| Crystal | Space group | Method | Result |
|---|---|---|---|
| rhombohedral PtRu3Sc4 | #166 | r²SCAN | scandium 3d occupation number per atom 1.8; DOS-weighted average of E − E_F over occupied Sc 3d states -2.01 eV; ruthenium 4d occupation number per atom 7.6; DOS-weighted average of E − E_F over occupied Ru 4d states -1.72 eV; platinum 5d occupation number per atom 8.9; DOS-weighted average of E − E_F over occupied Pt 5d states -3.78 eV |
| FeRu2Al3 | P4/mmm | r²SCAN | average Bader volume per Fe atom 16.1 Å3; average Bader volume per Ru atom 22.9 Å3; average Bader volume per Al atom 5.8 Å3 |